4H-SiC in No. 186, Si-site P adjacent to a C vacancy, on the hexagonal site of Si and the quasi-cubic site of C, magnetic moment 0 μB at charge +3 and 1 μB at charge +2, metastable configuration at charge +2 / HISS (remark: the pair isn't bound at some charges; such barriers missed their lab check, and real ones can be far lower) / Marcus electron-capture barrier, q = +3 1.80 eV / classical hole capture barrier at charge +2 from the configuration coordinate diagram 0.06 eV / non-radiative hole-capture barrier by Marcus theory, starting from charge state +2 0.05 eV
beta-Ga2O3 in No. 12, O-site F adjacent to a Ga vacancy, CN(Ga site) = 4 O at 1.84 Å on average, CN(O site) = 3 Ga at 1.91 Å on average, total moment 3 μ_B in the +1 charge state and 2 μ_B in the 0 charge state, using the metastable structure of the +1 charge state / DD-r2SCAN (remark: such barriers missed their lab check, and real ones can be far lower) / Marcus electron-capture barrier, q = +1 1.46 eV
m-HfO2, Hf-site Mg adjacent to a H interstitial defect, N↑ − N↓ equivalent to 1 μB at q = -2 and 0 μB at q = -3, higher-lying local minimum at q = -2 / hybrid DFT (HSE06) (remark: one charge is never the lowest (negative U); the pair isn't bound at some charges; one vibration describes it poorly; the host also self-traps holes; from an extrapolated curve; such barriers missed their lab check, and real ones can be far lower) / non-radiative hole-capture barrier by Marcus theory, starting from charge state -3 0.06 eV
Si-I, substitutional C adjacent to substitutional Sb, net spin moment: 1 μB for charge 0, 0 μB for charge -1 / DFT (r2SCAN) (remark: one charge would lose its carrier to a band; from an extrapolated curve; such barriers missed their lab check, and real ones can be far lower) / Marcus electron-capture barrier, q = 0 0.08 eV / classical hole capture barrier at charge -1 from the configuration coordinate diagram 0.98 eV / non-radiative hole-capture barrier by Marcus theory, starting from charge state -1 0.89 eV